Calculated properties

At the DFT-r2SCAN level, Mo on Al's site in InAlP2 (space group P-4m2) shows a r_min(Mo–P), charge state q = +1 of 2.39 Å, an off-centre displacement of the Mo atom at charge +1 of 0.01 Å, a r_min(Mo–P), charge state q = -1 of 2.36 Å and an off-centre displacement of the Mo atom at charge -1 of 0.01 Å.